At the PBEsol ΔSCF on r2SCAN+rVV10 geometries level, a surface Pd atom (bonded to 9 Pd, and to Si of the adsorbate; 0.1 Å above the adsorbate-free surface's top heavy atom) beside the adsorbed product of the step SiMe3(NMe2) → SiMe3* + NMe2* on clean Pd(111) (adsorption density 0.95 nm⁻²) (remark: its lab check passed, but had no case like this; the product may have lower forms) shows a Pd 3d5/2 BE (vs. E_F, one-point calibration to experiment) of 335.79 eV and a Pd 3d5/2 core-level shift with respect to the substrate line of 0.71 eV.